DFT results

gaseous ReI, name: rhenium monoiodide | PBE0-D3(BJ)//ωB97X-D3(BJ) (remark: not checked against measurements; probably a little low, as the bonds to iodine come out too short) | vertical detachment energy of the anion: 1.76 eV
gaseous HfCpCl, name: chloro(cyclopentadienyl)hafnium | ωB97M-V//ωB97X-D3(BJ) (remark: not checked against measurements; spin-contaminated) | vertical detachment energy of the anion: 0.65 eV
gaseous FeH2(CO)4, name: tetracarbonyldihydridoiron | B2GP-PLYP-D3(BJ)//ωB97X-D3(BJ) (remark: not checked against measurements; the double hybrid and the other functionals disagree; spin-contaminated) | anion vertical detachment energy (after anion rearrangement): 3.54 eV
gaseous HfCpBr, name: bromo(cyclopentadienyl)hafnium | r²SCAN-D4//ωB97X-D3(BJ) (remark: not checked against measurements) | vertical detachment energy of the anion: 0.74 eV
gaseous Ir(MeCp)(CO), name: carbonyl(methylcyclopentadienyl)iridium | B2GP-PLYP-D3(BJ)//ωB97X-D3(BJ) (remark: not checked against measurements) | vertical detachment energy of the anion: 1.94 eV
gaseous B(SiH3), name: (silyl)boron | r²SCAN-D4//ωB97X-D3(BJ) (remark: not checked against measurements) | vertical detachment energy of the anion: 1.25 eV
gaseous CoI, name: cobalt monoiodide | PBE0-D3(BJ)//ωB97X-D3(BJ) (remark: not checked against measurements; includes a large, rough spin-orbit shift; a ground state's spin is unsure; probably a little low, as the bonds to iodine come out too short) | vertical detachment energy of the anion: 1.57 eV
gaseous SiF2(NH3), name: amminedifluorosilicon | CCSD(T)//ωB97X-D3(BJ) (remark: not checked against measurements; the ion is at best metastable) | VDE (fragmented anion, loosely held together): 0.73 eV